r²SCAN gives Hf3CoNi2Si3 (P3m1) (+1.5% uniaxial strain along [0001]) an average volume per atom of 16.2 Å³/atom. HSE06 predicts that Al$_8$AsP$_7$ (Fmm2) has a calculated energy gap of 2.18 eV. evGW0@r2SCAN predicts that Ba$_2$La$_2$O$_5$ (P2$_1$/c) has a calculated energy gap of 5.86 eV. HSE06 gives InPSZn (R3m) a calculated energy gap of 1.70 eV.